{"compound": "alpha-Al2O3", "system": "substitutional Rh on the Al site, charge -1, spin 1/2, about C1 symmetry, nucleus: O with 3 Al at 1.82 to 1.98 Å and 1 Rh at 2.07 Å, 2.07 Å from the atom with the most spin", "method": "HSE06", "net p spin on the atom (in its PAW sphere) [electrons]": 0.007}
{"compound": "m-HfO2", "system": "substitutional Tc on the Hf site, charge 0, spin 3/2, about C1 symmetry, nucleus: O with 1 Tc at 2.13 Å and 3 Hf at 2.15 to 2.27 Å, 2.13 Å from the atom with the most spin", "method": "HSE06", "net p spin on the atom (in its PAW sphere) [electrons]": 0.025}
{"compound": "AlN", "system": "substitutional Hf on the Al site adjacent to substitutional Sc on the Al site, charge -1, spin 1, about Cs symmetry, nucleus: N with 2 Al at 1.80 Å, 1 Hf at 2.05 Å and 1 Sc at 2.15 Å, 2.05 Å from the atom with the most spin", "method": "HSE06", "net p spin on the atom (in its PAW sphere) [electrons]": 0.008}